low-cristobalite SiO2(101) (single-silanol coverage: 4.9 nm⁻²), band of the Si-O stretch of OH bonded to Si (mixed with the bend of OH bonded to Si; motion of the slab's own bonds; 5 modes per cell) at the reacting site before the step O-SiMe3* + Sn(NMe2)4 → O-Sn(NMe2)3* + SiMe3(NMe2) (earlier: SiMe3(NMe2) binds at O-H and loses NMe2 as HNMe2), cell area 1.6 nm²; GGA-PBEsol (remark: not checked against measurements; rough, from few k-points); infrared intensity (per cell, summed over both in-plane directions): 500 km/mol